## gaseous W(PF3)2, name: bis(trifluorophosphine)tungsten
ωB97X-D3(BJ) results
ZPVE: 0.580 eV